Computed values

GGA-PBEsol gives Co3Cu3Al2 [Amm2] (+0.75% biaxial strain in the (001) plane) a DOS near E<sub>F</sub> (about ±0.2 eV) of 0.921 states/eV per atom, a DOS spin polarization near E<sub>F</sub> of -51.34 %, a maximum local spin moment of 0.937 μ_B, a strain-induced change in total energy of 1.078 meV per atom and a mean in-plane stress σ<sub>∥</sub> (positive = tensile) of 2.203 GPa. LDA predicts that AuCl3 [P21/c] (-0.5% biaxial strain in the (001) plane) has a conduction-band effective mass of 2.31 m_0. GGA-PBEsol gives Pt<sub>5</sub>Au [P-62m, #189] (with the lattice vectors of Pt<sub>5</sub>Cu) a mean nearest-neighbor separation of 2.708 Å and a ⟨d⟩ from the Au site to its 12 NNs of 2.752 Å. BEEF-vdW gives Ti<sub>2</sub>RuCoSb<sub>2</sub> [R3m, #160] (with the lattice vectors of Ti<sub>2</sub>FeCoSb<sub>2</sub>) a DOS near E<sub>F</sub> (about ±0.2 eV) of 0.965 states/eV per atom. PET-OMAD-S (machine-learned potential) gives Hf<sub>2</sub>MoAs<sub>6</sub> [C222, #21] a heat of formation of -0.4 eV atom⁻¹. optB88-vdW predicts that ordered Ge<sub>0.5</sub>Si<sub>0.5</sub>O<sub>2</sub> [I4<sub>1</sub>md, #109] (-3% (001) biaxial strain) has a calculated E<sub>g</sub> of 3.7 eV. GW (G0W0 from PBEsol) gives 4H-germanium carbide (-4.5% strain along the [0001] axis, no transverse cell relaxation) a calculated direct band gap of 3.643 eV. evGW0@r2SCAN gives orthorhombic molybdenum hexafluoride a calculated E<sub>g</sub> of 8.2 eV. HSE predicts that LaIrBiO<sub>6</sub> [P-31c, #163] (with the lattice vectors of LaIrSbO<sub>6</sub>) has a total magnetic moment per atom of 0.1 μB/atom. r²SCAN predicts that Ca<sub>2</sub>ZnSb<sub>2</sub> [C2/m, #12] has a minimum first-shell distance around Zn of 2.686 Å and a d<sub>max</sub> from Zn to its first coordination shell of 3.121 Å. MACE-MPA-0 (machine-learned potential) predicts that CrPt<sub>2</sub> [Cm, #8] has an atomic volume of 15 Å³ per atom. SevenNet-0 (machine-learned potential) gives MgTaOs<sub>2</sub> [P4/mmm, #123] (remark: doubtful: it relaxed to a cell whose proportions differ from the given one's by over 8%; without LO-TO splitting) a top zone-centre optical mode of 260 cm^-1.